{"compound": "amorphous Hf₂₁.₁Al₁₄.₇O₆₄.₂", "method": "r2SCAN+rVV10", "remark": "a learned potential made the glass", "harmonic vibrational heat capacity per unit mass at 500 K [kJ/(kg K)]": 0.419, "harmonic vibrational heat capacity per unit mass at 600 K [kJ/(kg K)]": 0.436}
{"compound": "amorphous Sn₁₄.₅Al₁₁.₅Ga₁₁.₁O₆₂.₉", "method": "r2SCAN+rVV10", "remark": "a learned potential made the glass", "harmonic vibrational heat capacity per unit mass at 500 K [kJ/(kg K)]": 0.570, "harmonic vibrational heat capacity per unit mass at 600 K [kJ/(kg K)]": 0.593}